Simulation summary

Calculations on a defect pair of a boron-on-gallium substitution and a copper-on-gallium substitution in GaAs (charge 0, atom: As with 1 B at 2.13 Å, 1 Cu at 2.40 Å and 2 Ga at 2.48 to 2.52 Å, 2.1 Å from the defect) with HSE06 ΔSCF on r²SCAN geometries (remark: such values missed their lab check; the ground state's spin is unsure; one k-point can split like atoms by about 0.3 eV; less sure, as charge may have moved towards the hole) yield an As 3d BE shift vs. pristine crystal of -0.22 eV.
Calculations on an As atom (bonded to 1 H at 1.53 Å, 2 Ga at 2.49 to 2.50 Å and 1 In at 2.66 Å; bonded to the added H; 9.7 Å into the In0.5Ga0.5As from the other interface) at interstitial H (charge +1; 9.0 Å into the In0.5Ga0.5As from the interface) in a stack of Al2O3 on As-terminated In0.5Ga0.5As(001) with r²SCAN ΔSCF on HSE06 geometries (remark: atoms' shifts narrowly missed their lab check; one small model of the interface; the alloy is an ordered stand-in) yield an As 3d BE shift vs. the same atom without the defect of 0.89 eV.